Simulation summary

Crystal  Symmetry  Case  Functional  Remark  ΔEf [eV]
Mg₂Ni₃Si Laves phase  -  neutral silicon on the nickel site, 24-atom cell, from the pure elements  OFR2  doubtful: it includes the strain energy of another functional's geometry  0.5
In₂GaAl₃Sb₆  Pmm2  neutral gallium on the indium site, 48-atom cell, from the pure elements  HSE  -  -0.1
RbNaPtF₆  P312  neutral hydrogen interstitial, 27-atom cell, from the pure elements  HSE  doubtful: it includes the strain energy of another functional's geometry  0.0
HgCdSTe  R3m  neutral tellurium vacancy, 28-atom cell, from the pure elements  r²SCAN  doubtful  1.3